When solid Ga(C12H22N3)(Me)2 (C12H22N3 has SMILES CN(C)Cc1ccc(CNC(C)(C)C)[n-]1) (molecular crystal, SG P21/c, 4 f.u./primitive cell, hypothetical packing modeled on the Al analog) is calculated with rev-vdW-DF2, the mean bond length ⟨d(Ga–N)⟩ is 2.088 angstrom, the mean bond length ⟨d(Ga–C)⟩ is 1.984 angstrom, the smallest intermolecular C–H separation is 2.25 angstrom, the shortest intermolecular H···H distance is 2.13 angstrom, the smallest intermolecular N–C separation is 3.26 angstrom and the smallest intermolecular Ga–C separation is 4.27 angstrom.
When solid Ga(C$_{2}$H$_{7}$N)H$_{3}$ (SMILES of C$_{2}$H$_{7}$N: CNC) (crystalline molecular solid, C2/c symmetry, primitive-cell Z = 4) is calculated with rev-vdW-DF2, the mean bond length ⟨d(Ga–N)⟩ is 2.100 angstrom, the shortest intermolecular H···H distance is 1.91 angstrom, the smallest intermolecular N–H separation is 2.85 angstrom, the smallest intermolecular C–H separation is 3.09 angstrom and the shortest intermolecular Ga···Ga distance is 3.61 angstrom.
When solid Ga(hmds)(C7H13N)H2 (C7H13N has SMILES C1CN2CCC1CC2) (molecular crystal, space group P21/c, 4 formula units per primitive cell) is calculated with rev-vdW-DF2, the mean bond length ⟨d(Ga–N)⟩ is 2.025 angstrom, the shortest intermolecular H···H distance is 2.22 angstrom, the smallest intermolecular C–H separation is 2.85 angstrom, the smallest intermolecular Si–H separation is 3.35 angstrom and the smallest intermolecular Ga–C separation is 4.06 angstrom.
We ran rev-vdW-DF2 on solid Ga2(C5H10N)2H4 (C5H10N has SMILES C1CC[N-]CC1) (crystalline molecular solid, P21/c symmetry, primitive-cell Z = 2) and found that its mean bond length ⟨d(Ga–N)⟩ is 2.027 angstrom, its shortest intermolecular H···H distance is 2.32 angstrom, its smallest intermolecular C–H separation is 3.00 angstrom, its shortest intermolecular C···C distance is 3.64 angstrom and its smallest intermolecular Ga–C separation is 3.87 angstrom.